DFT results

GGA-PBEsol predicts that MnFeCo3PtNi2 [P2/m] (+3.6% biaxial strain in the (001) plane) has a total magnetic moment per atom of 1.5 μB/atom.